Calculated properties

HSE06 predicts that cubic indium pyrosilicate (In<sub>2</sub>Si<sub>2</sub>O<sub>7</sub>) (space group Fd-3m) ((001) in-plane biaxial strain of +2%, no out-of-plane cell relaxation) has a computed minimum direct band gap of 3.873 eV and an avg. in-plane stress (+ = tension) of 11.66 GPa.

PET-MAD-S 1.6 (machine-learned potential) predicts that Ga4SnSe8 (space group R3m) has a formation energy per atom of -0.52 eV atom⁻¹.

PBEsol gives monoclinic Ca<sub>2</sub>GaSe<sub>4</sub> (space group P2<sub>1</sub>/c) a mean first-shell distance at the Ca site of 3.163 Å.

r2SCAN gives monoclinic Ca<sub>2</sub>V<sub>2</sub>N<sub>3</sub> (space group C2/m) (at the lattice parameters of Ca<sub>2</sub>Fe<sub>2</sub>N<sub>3</sub>) a computed band gap of 0.00 eV.

r2SCAN gives orthorhombic Pb<sub>4</sub>SeS<sub>3</sub> (space group Cmmm) a formation energy per atom of -0.67 eV atom⁻¹.

PBEsol gives tetragonal Hf<sub>4</sub>AgIn<sub>3</sub> (space group I4/mmm) (under biaxial strain of +3% in the (100) plane) a density of states within about 0.2 eV of the Fermi energy of 0.777 states/eV per atom, a strain-induced change in total energy of 14.70 meV/atom and an avg. in-plane stress (+ = tension) of 3.761 GPa.

MACE-MPA-0 (machine-learned potential) gives rhombohedral LiLa<sub>2</sub>NbO<sub>6</sub> (space group R3) (remark: without LO-TO splitting) a top zone-centre optical mode of 706 cm-1.

PET-OMat-S (machine-learned potential) gives trigonal TaNbN<sub>2</sub> (space group P-3m1) (under biaxial strain of +1.5% in the (11-20) plane) a volume of 11.2 Å^3/atom.

PBEsol predicts that hexagonal Hf<sub>4</sub>GaGeB<sub>2</sub> (space group P-6m2) has a C<sub>33</sub> of 188.0 GPa, a C<sub>44</sub> of 89.14 GPa, a ν<sub>VRH</sub> of 0.242, a polycrystalline longitudinal elastic wave velocity v<sub>l</sub> of 4.592 km/s, a transverse sound velocity v<sub>t</sub> of the polycrystalline aggregate of 2.680 km/s and a Debye temperature from elastic wave velocities of 345.0 K.

PBEsol gives GeSiO4 (space group Cmmm) a computed band gap of 3.05 eV.

LDA predicts that monoclinic Ba<sub>2</sub>YZrO<sub>6</sub> (space group C2/m) (under biaxial strain of +0.75% in the (010) plane) has a density of states within about 0.2 eV of the Fermi energy of 1.028 states/eV per atom.

PET-OMat-S (machine-learned potential) predicts that HfCr3Al2C2 (space group P3m1) (remark: without LO-TO splitting) has a top zone-centre optical mode of 654 cm-1.